CsScSe2 (space group R3m)
functional: r2SCAN meta-GGA
shear modulus: 25 GPa
Young's modulus: 62 GPa